First-principles data

With r2SCAN+U, we obtain for Cu2ZnO4 in I4_1/a, tetragonal a total magnetic moment per atom of 0.00 Bohr magnetons per atom.
Calculations on SrTi5O11 in Pnma, orthorhombic with r2SCAN yield a mass per unit volume of 4.05 g/cm^3, an E_compound − E_competing phases of 5 meV/atom and a cohesive energy (E_coh) of 6.68 eV per atom.
With r2SCAN, we obtain for the (100) surface of Ba2SmSbO6 in Fm-3m a surface energy per unit area of 1.12 J/m².
Calculations on YTi2O5 in Pmn2_1, orthorhombic with r2SCAN+U yield a B0 of 103 GPa.
With HSE06, we obtain for Dy3SbO3 in C2/m (remark: 4f levels left out) a theoretical energy band gap of 0.95 eV.
With r2SCAN, we obtain for Zr2V2C3 in C2/m a total magnetic moment per atom of 0.00 Bohr magnetons per atom.
With r2SCAN, we obtain for the Ag8Au3 (31-2) surface in C2/m, monoclinic a surface energy per unit area of 0.92 J/m².
Calculations on Ca3Fe2Zr2SiO12 in I4_1/acd, tetragonal with HSE06, on the structure from r2SCAN+U yield a high-frequency dielectric constant of 3.75.
Calculations on Ni3Cd2In in P6/mmm, hexagonal with r2SCAN yield an electron-phonon resistivity at 300 K along the direction of highest conductivity of 7.40 μΩ-cm.
With r2SCAN, we obtain for the (10-14) surface of SrGaSn in P63/mmc a surface energy per unit area of 0.57 J/m².
Calculations on K4Na2TeO6 in P2_1/c, monoclinic with r2SCAN+rVV10 yield a formation enthalpy of -1.65 eV per atom.
Calculations on arsenopyrite-type RuSbTe with r2SCAN+rVV10 yield a B0 of 120 GPa.